Simulation summary

compound; space group; functional; magnetization M [μB/atom]
V₂TiSb; P4₂/mmc; DFT-PBE; 0.00
zinc-blende beryllium selenide; -; DFT-HSE06; 0.00
RbCaPt4; Cmmm; DFT-r2SCAN; 0.00
V₅C₄; I4/m; DFT-PBEsol; 0.00